We ran PBEsol on HSE06 geometries on a pair made of a substitutional strontium impurity at the hafnium site and a hydrogen interstitial in HfZrO4 (hafnium zirconate) (Pc, #7) (polar orthorhombic phase, Hf and Zr in alternate (001) planes, charge 0, spin 1/2, about C1 symmetry, nucleus: Zr with 7 O at 2.02 to 2.29 Å, 4.02 Å from the atom with the most spin) (remark: this charge is never the stable one; the isotropic part lacks core polarization) and found that its b(⁹¹Zr) (axial hf coupling, A∥ = a + 2b) is -5.91 MHz.
We ran r²SCAN on HSE06 geometries on Se on O's site in monoclinic ZrO2 (P21/c) (charge +3, spin 1/2, on the O site with 3 Zr at a mean 2.09 Å, about C1 symmetry, nucleus: Zr with 6 O at 2.03 to 2.33 Å and 1 Se at 2.98 Å, 2.98 Å from the atom with the most spin) (remark: this charge is never the stable one; the isotropic part lacks core polarization; in a test radical the isotropic part was over 25% off the all-electron value) and found that its b(⁹¹Zr) (axial hf coupling, A∥ = a + 2b) is -5.55 MHz.
When a pair made of a substitutional sulfur impurity at the oxygen site and a substitutional zirconium impurity at the silicon site in alpha-quartz silicon dioxide (charge +1, spin 1/2, about C1 symmetry, nucleus: Zr with 5 O at 1.90 to 2.57 Å and 1 S at 2.75 Å, part of the defect, 2.75 Å from the atom with the most spin) is calculated with HSE06 (remark: the isotropic part lacks core polarization), the b(⁹¹Zr) (axial hf coupling, A∥ = a + 2b) is 0.34 MHz.
We ran r²SCAN on HSE06 geometries on a pair made of a substitutional germanium impurity at the aluminum site and a substitutional zirconium impurity at the aluminum site in alpha-aluminium oxide (charge -1, spin 1/2, about C3 symmetry, nucleus: Zr with 6 O at 2.01 to 2.18 Å, part of the defect, 2.68 Å from the atom with the most spin) (remark: the isotropic part lacks core polarization; in a test radical the isotropic part was over 25% off the all-electron value) and found that its b(⁹¹Zr) (axial hf coupling, A∥ = a + 2b) is -7.04 MHz.
When a pair made of a substitutional aluminum impurity at the silicon site and a substitutional phosphorus impurity at the silicon site in zircon (ZrSiO4) (charge +1, spin 1/2, about Cs symmetry, nucleus: Zr with 8 O at 2.07 to 2.30 Å, 2.23 Å from the atom with the most spin) is calculated with HSE06 (remark: the isotropic part lacks core polarization), the b(⁹¹Zr) (axial hf coupling, A∥ = a + 2b) is 0.60 MHz.